Calculated properties

Eu replacing Al ($\mathrm{Eu_{Al}}$) in WZ AlAs (in the growth environment that most promotes this defect) was studied in r²SCAN with HSE06 band edges, where its formation energy with the Fermi level at midgap equals 1.97 eV.